{"formula": "Li2AlH5", "sg": "P4/mmm", "xc": "optB88-vdW", "mean electron mass [m_e]": 0.63}